First-principles data

- (11-20) trigonal CSiSn surface [P3m1, #156], 3.6 Å thick film: r²SCAN+rVV10 surface energy γ 1.40 J m⁻²
- (001) FeSi-type ruthenium monosilicide surface [P213, #198], 11.7 Å thick film: SCAN (remark: doubtful: it includes the strain energy of another functional's geometry) surface energy γ 2.35 J m⁻²